With DFT (r2SCAN), we obtain for a Zn atom (bonded to 4 O at 1.84 to 2.19 Å) in reduced-density amorphous InGaZnO4 (ρ = 5.53 g cm⁻³) (non-defective cell, melt-quench realization 8) (remark: such values missed their lab check; a learned potential made the glass) a C_Q (e²qQ/h) of ⁶⁷Zn of -39.7 MHz and a η (EFG) of 0.73.

Calculations on a Zn atom (bonded to 4 O; 2.82 Å from the defect) at interstitial H (charge -1; as H on metal; nearest metals In at 2.0 Å, In at 2.0 Å, Zn at 2.4 Å, Zn at 2.8 Å and In at 3.6 Å) in amorphous In-Ga-Zn-O (In:Ga:Zn = 5:1:3) with HSE06 on r2SCAN geometries (remark: such values missed their lab check; a learned potential made the glass; usually not the lowest form at this charge) yield a C_Q (e²qQ/h) of ⁶⁷Zn of 20.7 MHz.

Calculations on a Zn atom (bonded to 4 O; 2.88 Å from the defect) at an O vacancy holding two H (charge 0; as two H on metals; the missing O was bonded to 1 In, 1 Ga and 2 Zn; nearest metals Zn at 2.0 Å, Zn at 2.0 Å, Ga at 2.5 Å, In at 2.8 Å and Zn at 3.1 Å) in amorphous In-Ga-Zn-O (In:Ga:Zn = 2:1:2) with HSE06 on r2SCAN geometries (remark: such values missed their lab check; a learned potential made the glass; includes a lasting rearrangement of the glass) yield a C_Q (e²qQ/h) of ⁶⁷Zn of 8.5 MHz.

With LAK on r2SCAN geometries, we obtain for a Zn atom (bonded to 4 O; 1.86 Å from the defect) at an O vacancy (charge +2; the missing O was bonded to 4 Zn; nearest metals Zn at 1.9 Å, Zn at 2.3 Å, Zn at 2.3 Å, Zn at 2.6 Å and Zn at 3.1 Å) in a-InZnO (In:Zn = 1:5) (remark: such values missed their lab check; a learned potential made the glass) a C_Q (e²qQ/h) of ⁶⁷Zn of -35.2 MHz.